DFT results

Task: estimate the LDA result for ordered Sn₀.₂Ge₀.₈Se₀.₈Te₀.₂ in No. 160 (remark: doubtful: it includes the strain energy of another functional's geometry).
Answer: energy of formation -0.26 eV/atom

Q: What does PBEsol give for IrBiTe in No. 31?
A: The energy of formation is -0.23 eV/atom.

Q: What does LDA give for La₃Cu₄Sn₄ in No. 217 (remark: doubtful: it includes the strain energy of another functional's geometry)?
A: The energy of formation is -0.39 eV/atom.

Q: What does SevenNet-l3i5 (machine-learned potential) give for Ga4GeO4 in Cmc21?
A: The energy of formation is -1.25 eV/atom.

Task: estimate the vdW-DF2 result for Sr2ScNbO6 in I4/m.
Answer: energy of formation -3.58 eV/atom

Task: estimate the PBEsol result for TaV2Ni6Mg3 in Cmmm.
Answer: energy of formation -0.15 eV/atom

Q: What does r2SCAN+rVV10 give for ordered Zr₀.₅Ti₀.₅Se₂ in No. 10?
A: The energy of formation is -1.42 eV/atom.

Q: What does PBEsol give for Zr₃CrSe₆ in No. 148?
A: The energy of formation is -1.21 eV/atom.

Task: estimate the SOGGA result for BaAgTeF in No. 129.
Answer: energy of formation -1.97 eV/atom

Task: estimate the TM result for ordered Mg₀.₁₂₅Zn₀.₈₇₅Te in No. 121 (remark: doubtful: it includes the strain energy of another functional's geometry).
Answer: energy of formation -0.40 eV/atom

Q: What does r2SCAN-L give for Ta₂NbWSe₈ in No. 25 (remark: doubtful: it includes the strain energy of another functional's geometry)?
A: The energy of formation is -0.81 eV/atom.

Q: What does PBEsol give for ordered In₀.₅Ga₀.₅P₀.₇₅As₀.₂₅ in No. 6?
A: The energy of formation is -0.24 eV/atom.

Task: estimate the LAK result for Hg8SeS3Te4 in C2 (remark: doubtful: it includes the strain energy of another functional's geometry).
Answer: energy of formation -0.02 eV/atom

Task: estimate the PBEsol result for ordered Ba₀.₅Sr₁.₅Ca₂Bi₂S in No. 38.
Answer: energy of formation -1.31 eV/atom

Task: estimate the r2SCAN result for Ta₃Co₂Ga₃ in No. 189.
Answer: energy of formation -0.18 eV/atom

Q: What does PBEsol give for TaMo₂W₃Al₂ in No. 5?
A: The energy of formation is -0.16 eV/atom.